{"compound": "KNaCdSnS4", "space_group": "#82", "method": "r²SCAN+rVV10", "shortest Sn–S distance [Å]": 2.39, "shortest Cd–S distance [Å]": 2.55, "shortest Na–S distance [Å]": 2.76, "shortest K–S distance [Å]": 3.20}
{"compound": "Li3Mg5GeBi3", "space_group": "#160", "method": "r²SCAN+rVV10", "shortest Mg–Ge distance [Å]": 2.71, "shortest Li–Ge distance [Å]": 2.72, "shortest Li–Bi distance [Å]": 2.88, "shortest Mg–Bi distance [Å]": 2.88}
{"compound": "CsK2NbO4", "space_group": "I-42m", "method": "r²SCAN", "shortest Nb–O distance [Å]": 1.86, "shortest K–O distance [Å]": 2.62, "shortest Cs–O distance [Å]": 3.26}
{"compound": "Sr3Zn2Al9", "space_group": "#71", "method": "r²SCAN", "shortest Zn–Al distance [Å]": 2.62, "shortest Al–Al distance [Å]": 2.70, "shortest Sr–Zn distance [Å]": 3.27, "shortest Sr–Al distance [Å]": 3.28}